Computed values

Formula	Space group	Case	Functional	Remark	Result
monoclinic MnFeV₂O₇	#5	neutral O vacancy defect (Va_O) (site 4 of 4), cell size N_atoms = 33	DFT-PBE	-	net spin moment of the cell 27 μB; largest spin moment on one atom 3.867 μB
monoclinic Hf₃ZrSe₈	#10	substitutional S on the Se site (SSe) (site 2 of 4), on 1 of 16 sublattice sites	r²SCAN+D3(BJ)	-	calculated widest gap near the Fermi level 0.764 eV; calculated gap between filled and empty levels 0.764 eV
tetragonal Nb₂Cr₂CN (1 1 0) surface	#99	thickness t = 4.3 Å	DFT (r2SCAN)	-	surface energy 2.10 J/m2
tetragonal TiH₂ (1 0 1) surface	-	thickness t = 5.0 Å	PET-OMAD-S (machine-learned potential)	-	surface energy 1.40 J/m2
trigonal Sn₃S₅Se	#156	substitutional As on the Se site (AsSe), on 1 of 4 sublattice sites	PBE+D3(BJ)	doubtful	substitution energy 1.53 eV
D019 MgCd₃ (0001) surface	-	thickness t = 7.5 Å	PET-OMat-S (machine-learned potential)	-	surface energy 0.36 J/m2
CoCuAl	F-43m	-	DFT-PBEsol	without LO-TO splitting	top optical phonon 317 cm-1
anti-CdCl2-type Cs₂O (112̄0) surface	-	thickness t = 4.1 Å	DFT (r2SCAN)	-	ionization energy 1.96 eV